DFT results

According to r2SCAN meta-GGA, LiGe2P3 [Imm2] has a bulk modulus K of 60 GPa.

At the DFT (PBEsol) level, Mg₂HgCdSe₄ [P3m1, No. 156] shows a Debye temperature from elastic constants of 184.6 K.

At the DFT-LDA level, CsHgCl₃ [Pm3̄m, No. 221] (cell parameters taken from CsPbCl₃) shows a longitudinal acoustic velocity (polycrystalline average) of 2.479 km/s, a transverse wave speed c_T in a polycrystalline solid of 1.448 km/s and a Debye temperature from elastic constants of 147.2 K.

According to PBEsol+D3, O [P41212] has a calculated bandgap energy of 0.75 eV.

At the MACE-MPA-0 (machine-learned potential) level, In₃Ga₃P₂Sb₃As [P1, No. 1] shows a mean atomic volume of 28.5 Å^3/atom.

According to PBEsol+SOC, Pt₃Ni [P4/mmm, No. 123] (ε_[001] = +1.6%, uniaxial) has a magnetic moment per atom of 0.31 μB per atom.

At the r2SCAN meta-GGA level, La₃Ta₂N₅O₂ [I4/mmm, No. 139] shows a hole effective mass m_h* harmonically averaged over directions of 1.042 m0.

At the DFT (PBEsol) level, La₃Au₃AsP₂H₃ [R3, No. 146] (remark: doubtful: the gap is so narrow that the bands may be inverted) shows an electron effective mass of 0.62 m0.